- LiFeCr4S8 in P-1: HSE06 hybrid DFT theoretical band-gap energy 0.70 eV
- Mo3O5 in P21/c: r2SCAN+U theoretical band-gap energy 0.00 eV
- ScInO3 in R-3, No. 148: GW (G0W0 from r2SCAN) theoretical band-gap energy 5.27 eV
- Cs4BiCu6SbF22 in Cm, No. 8: HSE06 hybrid DFT theoretical band-gap energy 3.34 eV
- SrIrO4 in Pbcm: r2SCAN meta-GGA theoretical band-gap energy 0.00 eV
- K6Hg3PbSn2 in Cmcm, No. 63: HSE06 with spin-orbit coupling theoretical band-gap energy 0.48 eV
- Ta6ReCo6 in R-3m, No. 166: r2SCAN meta-GGA theoretical band-gap energy 0.00 eV
- MgVO2 in R-3m: r2SCANh theoretical band-gap energy 3.08 eV